Crystal	Space group	System	Functional	Remark	Formation energy [eV/atom]
Mo2AsP	Pmm2	4 + 4 superlattice	GGA-PBEsol	-	-0.5
hexagonal C2MoNb	P6_3/mmc, #194	-	PET-OMat-S (machine-learned potential)	-	-0.1
orthorhombic PtRuV2	Pmmm, #47	3 + 3 superlattice	GGA-PBEsol	-	-0.3
Ge2AsP	Amm2	1 + 1 superlattice	HSE	doubtful: it includes the strain energy of another functional's geometry	0.1
orthorhombic PtSi2Ti	Cmcm, #63	-	SevenNet-0 (machine-learned potential)	doubtful: it relaxed to a cell whose proportions differ from the given one's by over 8%	-0.6
AlGaSe2Te	R3m	-	r²SCAN	doubtful: it includes the strain energy of another functional's geometry	-0.6
tetragonal Co2NbTa2Ti2W	P-4m2, #115	1 + 1 superlattice	PET-OMat-S (machine-learned potential)	-	-0.1
cubic PbSnTi6	Pm-3, #200	1 + 1 superlattice	DFT-LDA	doubtful: it includes the strain energy of another functional's geometry	-0.2
cubic FeMn	Pm-3m, #221	-	PET-OMat-S (machine-learned potential)	-	0.1
AgInSeS	P3m1	3 + 3 superlattice	PET-OMat-S (machine-learned potential)	-	-0.3
tetragonal CuGaTa4	I422, #97	-	r²SCAN	-	-0.1
triclinic Co2NiPdSi4	P1, #1	2 + 2 superlattice	LAK	doubtful: it includes the strain energy of another functional's geometry	-0.2
HfGe2	Cmcm	-	MS2	doubtful: it includes the strain energy of another functional's geometry	-0.5
monoclinic CdGeSSeSn2Te2	Pm, #6	2 + 2 superlattice	r2SCAN+rVV10	-	-0.3
hexagonal Co5Cu	P-6m2, #187	-	SevenNet-l3i5 (machine-learned potential)	-	0.0
tetragonal ordered Ba0.5Sr0.5MgCoGa2	P4/mmm, #123	1 + 1 superlattice	MACE-MPA-0 (machine-learned potential)	-	-0.3